With RPBE ΔSCF on r2SCAN+rVV10 geometries, we obtain for an F atom (in F5W; bonded to W; one of 3 alike) of the adsorbed product of the step WF6 → WF5* + F* on Mo(110) surface with a 1/2 ML (2×1) oxygen overlayer in threefold sites (coverage 0.89 × 10¹⁴ cm⁻²) (remark: its lab check passed, but had no case like this; the product may have lower forms) a core-level F 1s binding energy (from the Fermi level, calibrated to one measured line) of 684.16 eV.
Calculations on the band of the rock of CH3 bonded to N (the highest in wavenumber of 4 such; 2 modes per cell) at the reacting site after the step N-H* + HfCp(NMe2)3 → N-Hf(C5H5)(NMe2)2* + HNMe2 on β-phase Si₃N₄ (0001) surface with areal densities of 6.0 NH₂/nm² and 6.0 NH/nm² (cell area 1.5 nm²) with r2SCAN+rVV10 (remark: such values missed their lab check in r2SCAN+rVV10; the product may have lower forms) yield a harmonic wavenumber of the band's lowest mode of 1262 cm-1 and a harmonic wavenumber of the band's highest mode of 1267 cm-1.
With HSE06 (relaxed in HSE06), we obtain for amorphous gallium zinc oxide (2:1 Ga:Zn) with one O replaced by Cl (on a threefold O site with Ga (1.84, 1.88 Å) and Zn (1.96 Å) neighbors in the defect-free host, Fermi energy at the conduction band edge, with respect to ½Cl₂ and ½O₂) (remark: a learned potential made the glass; not checked against measurements; one site in one model) a formation energy (charge +1) of 2.43 eV.
Calculations on the gas-phase reaction BiMe2(OtBu) → BiMe2 + OtBu with a collision-limit estimate on CCSD(T)//PBE0-D3(BJ) (remark: not checked against measurements) yield a log10 of an upper bound on the high-pressure rate constant in s⁻¹ (200 °C) of -10.2, a log10 of an upper bound on the high-pressure rate constant in s⁻¹ (300 °C) of -5.1 and a log10 of an upper bound on the high-pressure rate constant in s⁻¹ (400 °C) of -1.5.
With rev-vdW-DF2, we obtain for substitutional As on the Ni site 0.7 Å below the Ni-terminated δ-Ni₂Si(100) surface (off-site relaxation of As, indices for a cell with b < a < c) a height of As above the clean surface's top atoms of 0.52 Å, a displacement of As from the lattice site of 1.80 Å, a distance from As to the nearest Si of 2.41 Å, a distance from As to the nearest Ni of 2.54 Å, a Bader charge of As of -0.28 e and a largest displacement of a host atom of 0.59 Å.
Calculations on P42/nmc-phase HfO₂ whose cation sites are 6.25% Y and whose O sites are 1.56% vacant, the vacancies compensating the dopant (epitaxially strained to the (001) plane of the polar phase at -3% biaxial strain, in its own lowest-energy orientation, single Hf₃₀Y₂O₆₃ SQS) with r2SCAN+rVV10 (remark: not checked against measurements) yield a mean optical permittivity of 4.72.
With RPBE on rescaled r2SCAN geometries, we obtain for O bound to the Ir vacancy in AlIr [Pm-3m, #221] (O adjacent to 4 Al and 1 Ir) (remark: not checked against measurements; the real crystal is probably full of vacancies, unlike this ideal one) a binding energy of interstitial O to the vacancy (positive if they attract, without zero-point energy) of 2.47 eV and a binding energy of interstitial O to the vacancy (positive if they attract, with zero-point energy from r2SCAN) of 2.50 eV.
With scalar-relativistic LDA, we obtain for an isolated system of one neutral silicon atom and one neutral potassium atom (lowest potential curve found, separated-atom asymptote set to zero) (remark: not checked against measurements) an interaction energy (0.45 Å apart) of 877.6 eV, an interaction energy (0.5 Å apart) of 651.8 eV, an interaction energy (0.6 Å apart) of 387.4 eV, an interaction energy (0.7 Å apart) of 250.5 eV, an interaction energy (0.8 Å apart) of 172.0 eV and an interaction energy (0.9 Å apart) of 119.2 eV.
Calculations on Co replacing Mo in 3R-molybdenum disulfide with DD-RSH-CAM yield a distance from the Co atom to its nearest neighbour, S (charge 0) of 2.44 Å, a displacement of the Co atom from the lattice site (charge 0) of 0.05 Å, a distance from the Co atom to its nearest neighbour, S (charge -1) of 2.43 Å, a displacement of the Co atom from the lattice site (charge -1) of 0.05 Å, a distance from the Co atom to its nearest neighbour, S (charge -2) of 2.44 Å and a displacement of the Co atom from the lattice site (charge -2) of 0.02 Å.
With HSE06 on r2SCAN+rVV10 geometries, we obtain for B1-phase ZnO with Be occupying 8.33% of cation sites (stress-free, Zn₄₄Be₄O₄₈ SQS supercell, one configuration) (remark: not checked against measurements) a highest filled level relative to the wurtzite phase's (aligned at the anions) of 0.10 eV and a lowest empty level relative to the wurtzite phase's (aligned at the anions) of 0.20 eV.
Calculations on the exchange reaction GaF₃(g) + AlH₃(g) → GaHF₂(g) + AlH₂F(g) with ωB97M-V//ωB97X-D3(BJ) (remark: not checked against measurements) yield a reaction enthalpy at 298 K of -137.6 kJ/mol, a Gibbs energy of reaction at 100 °C and 1 bar of -144.7 kJ/mol, a Gibbs energy of reaction at 200 °C and 1 bar of -146.6 kJ/mol, a Gibbs energy of reaction at 300 °C and 1 bar of -148.5 kJ/mol and a Gibbs energy of reaction at 400 °C and 1 bar of -150.3 kJ/mol.
With rev-vdW-DF2, we obtain for AlCl₃ on clean Rh(111) (undissociated, 1.01 molecules/nm²) (remark: at best metastable, as a reacted form is lower in r2SCAN+rVV10) a shortest bond from adsorbate Al to surface Rh of 2.44 Å.
Calculations on the reaction Hf* + 4 Cl* + en(g) → Hf vacancy + HfCl4(en)(g) (en = ethylenediamine) at a top Hf atom (originally bonded to 4 O and 3 Cl) on chlorine-terminated m-HfO₂(-111) with a Cl surface density of 9.2 nm⁻² (1.31 nm² surface cell) with HSE06-D3(BJ)//r2SCAN+rVV10 (remark: not checked against measurements; includes the strain of a crowded layer; may include a rearrangement of the surface) yield an overall reaction energy per atom removed of -0.17 eV.
Calculations on AlN constrained to the flat-layered hexagonal structure with In (8.33% of total cations) progressively filling consecutive cation layers stacked along [0001] (fully relaxed Al₄₄In₄N₄₈ supercell) with r²SCAN (remark: not checked against measurements) yield a lattice constant a of 3.330 Å and a lattice constant c of 4.240 Å.
Calculations on the reaction Si-O + H2 → Si-H + H-O of one molecule with one Si-O bond in organosilicate glass (SiCOH) with two methyl groups to three Si (modelled as Si27C18O45H54) (mean over 3 typical bonds) with r2SCAN+rVV10 (remark: barely checked against measurements; the glass is a bond-switching model; probably about 0.2 eV too low, to judge by coupled cluster on molecules) yield a transition-state energy (relative to the free gas and the empty glass) of 2.71 eV and an activation barrier (from the molecule's lowest state beside the bond) of 2.79 eV.
With r²SCAN, we obtain for an O atom (bonded to 2 Ga and 1 Zn; 3.99 Å from the defect) at interstitial H (charge -1; as a hydroxyl; nearest metals Zn at 2.6 Å, In at 2.6 Å, In at 2.7 Å, Ga at 3.0 Å and Ga at 3.1 Å) in amorphous multicomponent oxide with In, Ga and Zn cations in a mole ratio of 1:3:2 (remark: such values missed their lab check; a learned potential made the glass; metals trap two of the electrons, and in HSE06 such forms are almost never as stable as charge +1) a quadrupole coupling C_Q of ¹⁷O of 5.58 MHz and a field-gradient asymmetry η of 0.47.